Crystal	Case	Functional	Remark	Result
InGaZnO4 in a low-density amorphous state at 5.53 g/cm³	metal atom (of those within 4 Å) whose 1s level changes most at an O vacancy (charge +2)	r2SCAN ΔSCF	not checked against measurements; a learned potential made the glass; some sites include a lasting rearrangement of the glass	1σ width of the Ga 2p core-level shift (CLS) distribution for the 10 sites where that species is Ga 0.34 eV; 1σ width of the In 3d core-level shift (CLS) distribution for the 14 sites where that species is In 0.27 eV; 1σ width of the Zn 2p core-level shift (CLS) distribution for the 8 sites where that species is Zn 0.21 eV
a-HfO2 with a surface OH coverage of 6.7 per nm²	HfCl4 adsorbed on a full inhibitor layer of acetylacetone (enol) (bound by Hacac + OH* → C5H7O2* + H2O; 3.3 per nm²), cell footprint 1.19 nm², gas pressure set to 10 Pa	transition-state theory on r2SCAN+rVV10	not checked against measurements; one patch of a glass that a learned potential made; the adsorbed precursor has a lower state, perhaps behind a barrier; with estimated vibrations	log10 θ_eq of the intact molecule at 250 °C, neglecting reactions -9.8